Q: What does r²SCAN give for Ru at the grain boundary of a Σ3 (112)[1-10] symmetric tilt bicrystal of fcc Cu (replacing Cu, 3.19 solute atoms per nm²)?
A: The minimum Ru–Cu separation is 2.50 Å, the Bader charge of the Ru solute is -0.21 e and the grain boundary expansion relative to the clean boundary, measured along the boundary normal is 0.04 Å.